Calculated properties

With PBEsol, we obtain for the (100) Mg2SnSiN4 surface (space group I-4) (7.1 Å slab) a mean distance to the nearest neighbour of 1.855 Å, a distance between the film's outermost nuclei of 6.347 Å and a shortest distance between two atoms of 1.709 Å.

With PBE, we obtain for the (010) Y2GaSn2As surface (space group Amm2) (6.6 Å slab) a mean distance to the nearest neighbour of 3.023 Å, a distance between the film's outermost nuclei of 4.758 Å and a shortest distance between two atoms of 2.959 Å.